V8NiPd2Pt [C2/m] by optB88-vdW (remark: doubtful: it includes the strain energy of another functional's geometry) → mixing enthalpy with respect to Cmmm V4NiPd and Cmmm V4PdPt 4.948 meV per atom
Ag4Ta2AsPO12 [P1] by PBEsol → V/N 14.0 Å³ per atom
CaH2CdO2Cl2 [P3m1] by MACE-MPA-0+D3(BJ) (machine-learned potential) → E_f -1.84 eV per atom
Bi2In2S5O [P1], (010)-plane biaxial strain: -0.75% by r²SCAN+SOC → strain energy per atom 0.755 meV per atom, mean biaxial stress (tension positive) -0.688 GPa
AlScCu2O2Te2 [P4mm] by PBEsol → lowest optical-branch frequency at the BZ center (negative for an imaginary mode) 23.03 1/cm
ordered Hg0.25Mg0.75Se0.75Te0.25 [P3m1] by HSE06 (remark: without LO-TO splitting) → top zone-centre optical mode 293 1/cm
Yb2ScInO [P4/mmm] by SevenNet-l3i5 (machine-learned potential) → E_f -1.54 eV per atom
CdHgZn3S5 [R3m] by PBEsol (remark: doubtful) → direction-averaged optical dielectric constant 6.977, average κL at 300 K 3.093 W/(m K), κL perpendicular to c at 300 K 4.101 W/(m K), orientation-averaged phonon thermal conductivity at 300 K for isotopically pure material 3.208 W/(m K), static refractive index n(0) averaged over directions 2.642